Task: estimate the rev-vdW-DF2 result for the reaction SiCl3N(CH3)2* → N(CH3)2* + SiCl3* on Si-terminated IrSi(011) (axes b < a < c) (remark: not checked against measurements).
Answer: ΔE_r (each adsorbed species calculated separately) -1.03 eV

Task: estimate the PBE0-D3(BJ)//ωB97X-D3(BJ) result for the gas-phase EI fragmentation pathway IrF2 + e⁻ → IrF + F⁺ + 2e⁻ (remark: not checked against measurements).
Answer: thermochemical threshold at 0 K 22.30 eV

Task: estimate the transition-state theory on optB88-vdW//r2SCAN+rVV10 result for pentakis(dimethylamido)tantalum adsorbed on a full inhibitor layer of butanethiol (bound by BuSH → C4H9S* + ½ H2; 5.7 per nm²) on bare Ru(0001) (1.57 nm² cell, gas at 10 Pa) (remark: not checked against measurements; with estimated vibrations).
Answer: lg θ_eq for molecular adsorption at 250 °C, with no reactions considered -8.1

Task: estimate the DD-r2SCAN result for B on Si's site next to a vacancy of C in 4H-SiC in P63mc (on the hexagonal site of C and the quasi-cubic site of Si, net spin 1 μB at charge 0 and 0 μB at charge -1) (remark: such values missed their lab check).
Answer: PL band width W(0 K) for hole capture by the -1 state 0.40 eV

Task: estimate the r2SCAN+rVV10 result for a free-standing (110) film of 12 cation layers cut from zinc blende (F-43m) AlN (indices based on a 4.4 × 4.4 × 4.4 Å unit cell, bare surfaces) (remark: not checked against measurements; the k-mesh can miss a band edge).
Answer: mean IE of the two faces 5.87 eV, electron affinity averaged over both surfaces 2.59 eV and calculated band gap (counting any surface states) 3.27 eV

Q: What does RPBE//rev-vdW-DF2 give for the (10-10) surface of VSi2 in P6222 (outer planes as cut: Si/V2/Si/Si2 at depths of 0.0/0.7/1.4/2.0 Å) (remark: not checked against measurements)?
A: The workfunction is 4.16 eV.
In the lab, VSi2 (P6222) shows a work function of 3.2 eV (298 K).

Task: estimate the r2SCAN result for an H atom (neighbours In at 1.77 Å (which has 4 O), Zn at 1.99 Å (4 O); nearest O at 2.53 and 2.76 Å) at an O vacancy holding one H (charge -1; as H on metal; the missing O was bonded to 2 In and 1 Zn; nearest metals In at 2.0 Å, Zn at 2.3 Å, In at 2.5 Å, Ga at 2.8 Å and Ga at 3.4 Å) in amorphous oxide with a metal composition of In:Ga:Zn = 3:2:1 (remark: such values missed their lab check, which had only other elements; a learned potential made the glass; it may ionize in a larger cell; metals trap two of the electrons, and in HSE06 such forms are almost never as stable as charge +1).
Answer: C_Q (e²qQ/h) of ²H 0.065 MHz and quadrupolar asymmetry parameter η_Q 0.08

Task: estimate the r2SCAN result for an O atom (bonded to 2 In and 2 Zn; 3.85 Å from the defect) at an O vacancy (charge 0; the missing O was bonded to 2 In and 2 Ga; nearest metals Ga at 1.5 Å, Ga at 1.9 Å, In at 2.4 Å, In at 2.5 Å and Zn at 3.5 Å) in amorphous oxide with a metal composition of In:Ga:Zn = 4:2:3 (remark: not checked against measurements; a learned potential made the glass; it may ionize in a larger cell; with the core hole its sign may differ).
Answer: initial-state O 1s core-level binding energy shift relative to the O average in the defect-free film -0.05 eV and O 1s binding energy shift without final-state effects, relative to the same atom in the absence of the defect -0.08 eV

Q: What does RPBE//rev-vdW-DF2 give for the dissociation of adsorbed AlBr2Cl into adsorbed AlBrCl and Br on the Al/Sc-terminated Al3Sc(111) surface?
A: The forward activation barrier from the adsorbed reactant is 0.15 eV and the apparent activation energy relative to the gas-phase reactant is -0.89 eV.

Q: What does HSE06 on r2SCAN geometries give for an O atom (neighbours Ga at 1.84 Å (which has 3 O), Ga at 1.95 Å (4 O), In at 2.20 Å (6 O); 2.4 Å from the defect) at an O vacancy holding one H (charge +1; as H on metal; the missing O was bonded to 1 In and 2 Ga; nearest metals Ga at 1.8 Å, Ga at 2.2 Å, In at 2.3 Å, In at 3.2 Å and Ga at 3.2 Å) in non-crystalline In-Ga oxide of metal composition In:Ga = 3:1 (remark: such values missed their lab check; a learned potential made the glass)?
A: The ¹⁷O quadrupolar coupling constant C_Q is 4.34 MHz and the quadrupolar asymmetry parameter η_Q is 0.57.

Q: What does PBEsol + transition-state theory with r2SCAN vibrations give for hexagonal Pd2Si in P-62m, hexagonal (0.2 atomic percent excess palladium) (remark: the same calculation in r2SCAN missed its lab check on diffusion in compounds; a lower path may exist; may not be converged with the cell's size; the crystal distorts easily, so it may depend on the cell)?
A: The activation energy for net-transport (non-tracer) diffusion of whole formula units in the basal plane at 300 °C is 2.42 eV.

Task: estimate the r2SCAN+rVV10 result for the reaction O-H* + Ru(acac)3 → O-Ru(acac)2* + Hacac (Ru(acac)3 = tris(acetylacetonato)ruthenium) at a full inhibitor layer of (dimethylamino)trimethylsilane (bound by SiMe3(NMe2) + H* → SiC3H9* + C2H7N; 2.8 per nm²), less one molecule per cell, on amorphous SiO2 with 4.1 OH per nm² (1.45 nm² cell) (remark: one patch of a glass that a learned potential made; the slab has a lower form).
Answer: smaller reactive H-O separation at the transition state 1.21 Å, longer reacting H-O distance at the transition state 1.22 Å, reacting Ru-O distance at the transition state, shortest of 3 2.05 Å and TS Ru–O distance (reacting, longest of 3) 3.37 Å

Task: estimate the transition-state theory on HSE06-D3(BJ)//r2SCAN+rVV10 result for the reaction O-H* + Hf(NMe2)4 → O-Hf(NMe2)3* + HNMe2 (Hf(NMe2)4 = tetrakis(dimethylamido)hafnium) at a full inhibitor layer of ethanethiol (bound by EtSH + OH* → C2H5S* + H2O; 3.3 per nm²) on a-HfO2 slab with 6.7 surface OH per nm² (cell footprint 1.19 nm², gas pressure set to 10 Pa) (remark: not checked against measurements; from a constrained structure, not a true saddle; one patch of a glass that a learned potential made; with estimated vibrations).
Answer: k_B T² d ln k/dT for the reaction from the adsorbed state at 250 °C 0.99 eV, log k (base 10, k in s⁻¹) for the surface reaction from the adsorbed state at 250 °C 6.0, log10 of the backward rate constant (s⁻¹) at 250 °C 6.0 and base-10 logarithm of the reactive sticking coefficient, 250 °C -11.7

Q: What does HSE06-D3(BJ)//r2SCAN+rVV10 give for the reaction SiCl4(g) → SiCl3* + Cl* (dissociative adsorption) at two top atoms that surface each other across a trough (bare Si and bare Si) on otherwise hydrogen-terminated Si(110) surface (lateral cell area of 1.25 nm²) (remark: not checked against measurements)?
A: The reactant adsorption energy (negative if bound) is -0.47 eV and the reaction energy with the separated reactants as the zero of energy, to the product is -2.48 eV.

Task: estimate the r2SCAN result for the vacancy-H pair (V_As–H_i) in CuAu-type In0.5Ga0.5As (In and Ga in alternate (001) planes (the real alloy is mostly random), charge 0, Cs symmetry, local vibrational mode: the 2nd highest of 3, a bend or wag of H across its bond to Ga) (remark: the structure may be metastable in r2SCAN; less sure, as it changed much in a smaller cell).
Answer: vibrational frequency in the harmonic approximation 513 cm⁻¹ and harmonic LVM frequency ω after D-for-H substitution at the defect 369 cm⁻¹

Q: What does optB88-vdW//rev-vdW-DF2 give for the reaction of adsorbed Mo(OH) with adsorbed H to give adsorbed Mo and adsorbed H2O on the Si-terminated (110) surface of Mo5Si3 (remark: this method puts whole depositions too far uphill)?
A: The ΔE_r (each adsorbed species calculated separately) is 1.79 eV.

Q: What does r2SCAN ΔSCF give for a substitutional Hf impurity at the Ga site in alpha-GaN (charge +1, atom: N with 3 Ga at 1.97 Å and 1 Hf at 2.04 Å, 2.0 Å from the defect) (remark: such values missed their lab check)?
A: The N 1s core-level shift (CLS) referenced to the ideal bulk crystal is 0.45 eV, the initial-state contribution to the N 1s core-level shift relative to the perfect crystal is 0.44 eV and the final-state contribution to the N 1s core-level shift relative to the perfect crystal is 0.01 eV.

Q: What does PBEsol+SOC + Landauer transport give for the Σ15 (5-12)[11-2] symmetric tilt grain boundary in fcc Au (remark: the same calculation in r2SCAN missed its lab check)?
A: The area-specific resistance is 0.255 fΩ m², the mean electron reflection probability is 18.4 % and the area-normalised Landauer conductance, G/A is 0.7217 ×10¹⁵ S/m².

Task: estimate the scalar-relativistic r2SCAN result for the isolated neutral Na–Re diatomic system (energetically lowest electronic state obtained).
Answer: highest occupied orbital eigenvalue ε_H at 0.6 Å -5.32 eV, highest occupied orbital eigenvalue ε_H at 0.7 Å -4.79 eV, highest occupied orbital eigenvalue ε_H at 0.8 Å -4.37 eV, highest occupied orbital eigenvalue ε_H at 0.9 Å -3.60 eV, highest occupied orbital eigenvalue ε_H at 1 Å -3.07 eV and highest occupied orbital eigenvalue ε_H at 1.1 Å -3.52 eV

Q: What does harmonic transition-state theory on optB88-vdW//rev-vdW-DF2 give for CH3CH2CH2* → CH3CH2CH* + H* on Ir(211) (remark: the same calculation in rev-vdW-DF2 missed its lab check on barriers)?
A: The log10 of the forward rate constant in s⁻¹ at 200 °C is 12.6, the log10 of the forward rate constant in s⁻¹ at 300 °C is 12.7, the log10 of the forward rate constant in s⁻¹ at 400 °C is 12.8 and the log10 k_b (s⁻¹ per site, unit coverages) at 300 °C is 7.6.

Task: estimate the scalar-relativistic r2SCAN result for an isolated pair of neutral C and Ti atoms (lowest electronic state found, head-on collision, by centre-of-mass energy) (remark: not checked against measurements; r2SCAN's free Ti atom has a configuration that isn't the lowest in CCSD(T)).
Answer: closest-approach distance at 1 eV 1.230 Å, closest-approach distance at 3 eV 1.179 Å, closest-approach distance at 10 eV 1.065 Å, closest-approach distance at 30 eV 0.908 Å, closest-approach distance at 100 eV 0.710 Å and closest-approach distance at 300 eV 0.523 Å

Q: What does HSE06-D3(BJ)//r2SCAN+rVV10 give for the reaction Al(CH3)3(g) → Al(CH3)2* + CH3* (dissociative adsorption) at the two atoms of one dimer (bare As and bare As) on clean (001) surface of GaAs in the c(4×4)β structure (dimer at the centre of its block, simulation cell of 1.28 nm²) (remark: not checked against measurements)?
A: The reactant adsorption energy (negative if bound) is -0.83 eV and the reaction energy with the separated reactants as the zero of energy, to the product is -1.41 eV.

Task: estimate the ωB97M-V/C-PCM//B3LYP-D4 result for the Si-N cleavage reaction in silicon nitride wet etching by aqueous H2F3⁻ (model cluster Si(NH2)3-NHSiH3) (extra explicit waters: 3, etchant: 1 M, mechanism: associative) (remark: this method missed its lab check).
Answer: Gibbs free energy change from the separated reactants to the product complex at 25 °C -57.6 kJ/mol

Task: estimate the PBE0-D3(BJ) on r2SCAN+rVV10 geometries result for one triplet O2 molecule in hydrogenated a-C containing 36 atom % H (C96H54 supercell) (most stable site in a single supercell, center 2.17 Å from the nearest unperturbed host atom, shortest guest–host distance d(O–H) = 2.18 Å) (remark: not checked against measurements; the glass is a bond-switching model; the search can miss sites where the gas takes an electron or reacts).
Answer: incorporation energy relative to the isolated gas species (negative if bound) 0.26 eV